| Formula | Space group | Case | Theory | Remark | Formation energy [eV] |
|---|---|---|---|---|---|
| Sn4Ge9Si3 | P1 | neutral Si vacancy (next to 3 Ge and 1 Sn), 32-atom cell, from the pure elements | PBEsol+SOC | doubtful: it includes the strain energy of another functional's geometry | 1.07 |